{"formula": "CaO2", "sg": "Cmcm", "xc": "PBEsol", "lowest optical phonon at the zone centre (negative if imaginary) [cm⁻¹]": 27.78}
{"formula": "Mg₂RbBO₃Br₂", "sg": "R32, #155", "xc": "r2SCAN", "lowest optical phonon at the zone centre (negative if imaginary) [cm⁻¹]": 34.07, "mean electronic relative permittivity": 2.296, "long-wavelength refractive index (mean over directions)": 1.515, "birefringence (extraordinary less ordinary index)": 0.004}
{"formula": "zirconium germanate (ZrGeO₄)", "sg": "Cmmm, #65", "case": "ε_biax = +3% in the (001) plane", "xc": "PBEsol", "lowest optical phonon at the zone centre (negative if imaginary) [cm⁻¹]": 154.0, "mean electronic relative permittivity": 5.028, "long-wavelength refractive index (mean over directions)": 2.242}
{"formula": "Zn₂CaBaGe₂", "sg": "P-3m1, #164", "xc": "HSE06", "lowest optical phonon at the zone centre (negative if imaginary) [cm⁻¹]": 67.18}
{"formula": "BeMgGe₂P₄", "sg": "I-4, #82", "case": "ε_biax = -2% in the (110) plane", "xc": "PBEsol", "lowest optical phonon at the zone centre (negative if imaginary) [cm⁻¹]": 102.1}
{"formula": "Al₉NbTaTi", "sg": "Fmm2, #42", "xc": "PBEsol", "lowest optical phonon at the zone centre (negative if imaginary) [cm⁻¹]": 112.5, "electron-phonon coupling constant λ": 0.138, "electrons' mean free path at 300 K [nm]": 15.54}
{"formula": "CuYTe₂", "sg": "P-3m1, #164", "xc": "WC", "lowest optical phonon at the zone centre (negative if imaginary) [cm⁻¹]": 69.60}
{"formula": "3R-silver indium oxide", "case": "-3% axial strain in the [11-20] direction", "xc": "PBEsol", "lowest optical phonon at the zone centre (negative if imaginary) [cm⁻¹]": 81.76}
{"formula": "3R-CuScO₂", "case": "+1.5% (11-20) biaxial strain, out-of-plane dimension fixed", "xc": "r2SCAN", "lowest optical phonon at the zone centre (negative if imaginary) [cm⁻¹]": 138.7}
{"formula": "double perovskite strontium aluminum niobate", "case": "+3% axial strain in the [111] direction", "xc": "r2SCAN", "lowest optical phonon at the zone centre (negative if imaginary) [cm⁻¹]": 31.44, "mean electronic relative permittivity": 4.242, "long-wavelength refractive index (mean over directions)": 2.060, "birefringence (extraordinary less ordinary index)": 0.020}
{"formula": "In₂Sc₂Y₃N₇", "sg": "R-3m, #166", "xc": "PBEsol", "lowest optical phonon at the zone centre (negative if imaginary) [cm⁻¹]": 62.18}
{"formula": "CaGeIn4Se8", "sg": "R3m", "case": "on the lattice of CaGeIn4S8", "xc": "SevenNet-0 (machine-learned potential)", "remark": "doubtful: a control may not isolate what it is meant to, or may not be quite as described", "lowest optical phonon at the zone centre (negative if imaginary) [cm⁻¹]": 13.48}